First-principles data

Formula, Case, Method, Remark, Result
amorphous Al2O3 film on amorphous InGaZnO4, model's 4 Zn atoms bonded to five O in the amorphous InGaZnO4 in a stack, PBEsol on HSE06 geometries, atoms' shifts narrowly missed their lab check; one small model of the interface, "average initial-state Zn 2p core-level shift relative to the mean binding energy inside the amorphous InGaZnO4 -0.09 eV; minimum Zn 2p binding energy shift without final-state screening, measured from the average line inside the amorphous InGaZnO4 -0.41 eV; highest initial-state contribution to the zinc 2p binding-energy shift relative to the mean line inside the a-InGaZnO4 0.15 eV"
amorphous HfO2 film on amorphous InGa3Zn2O8, model's 4 Zn atoms bonded to five O in the amorphous InGa3Zn2O8 in a stack, PBEsol on HSE06 geometries, atoms' shifts narrowly missed their lab check; one small model of the interface, "average initial-state Zn 2p core-level shift relative to the mean binding energy inside the amorphous InGa3Zn2O8 -0.17 eV; minimum Zn 2p binding energy shift without final-state screening, measured from the average line inside the amorphous InGa3Zn2O8 -0.36 eV; highest initial-state contribution to the zinc 2p binding-energy shift relative to the mean line inside the a-InGa3Zn2O8 0.14 eV"